First-principles data

| Compound | Symmetry | Case | Functional | Remark | Result |
|---|---|---|---|---|---|
| lutetium monosilicide (LuSi) | Cmcm, No. 63 | ideal stoichiometry | RPBE + transition-state theory with r2SCAN vibrations | the same calculation in r2SCAN missed its lab check on diffusion in compounds; a lower path may exist | E_a of the net-transport (non-tracer) diffusivity of Lu along a at 300 °C 3.95 eV; log10 D_Lu (cm²/s) at 100 °C, ∥ a, net transport, not tracer -54.0; log10 D_Lu (cm²/s) at 300 °C, ∥ a, net transport, not tracer -35.3; log10 D_Lu (cm²/s) at 400 °C, ∥ a, net transport, not tracer -30.2 |
| Al3Lu | Pm-3m | 0.2 at.% excess Lu | RPBE + transition-state theory with r2SCAN vibrations | the same calculation in r2SCAN missed its lab check on diffusion in compounds; a lower path may exist | E_a of the net-transport (non-tracer) diffusivity of Lu at 300 °C 1.45 eV; lg D of Lu at 100 °C, mass-transport diffusivity rather than tracer diffusivity, D in cm² s⁻¹ -23.5; lg D of Lu at 300 °C, mass-transport diffusivity rather than tracer diffusivity, D in cm² s⁻¹ -16.7; lg D of Lu at 400 °C, mass-transport diffusivity rather than tracer diffusivity, D in cm² s⁻¹ -14.8 |
| Al2Lu | Fd-3m | 0.2 at.% excess Lu | r2SCAN + transition-state theory with r2SCAN vibrations | this method missed its lab check on diffusion in compounds; a lower path may exist | E_a of the net-transport (non-tracer) diffusivity of Lu at 300 °C 2.03 eV; lg D of Lu at 100 °C, mass-transport diffusivity rather than tracer diffusivity, D in cm² s⁻¹ -31.8; lg D of Lu at 300 °C, mass-transport diffusivity rather than tracer diffusivity, D in cm² s⁻¹ -22.2; lg D of Lu at 400 °C, mass-transport diffusivity rather than tracer diffusivity, D in cm² s⁻¹ -19.6; frequency factor D_0 for net Lu transport (not the tracer value) 4e-05 cm²/s; diffusion activation volume of Lu, net mass transport rather than tracer 0.67 atomic volumes |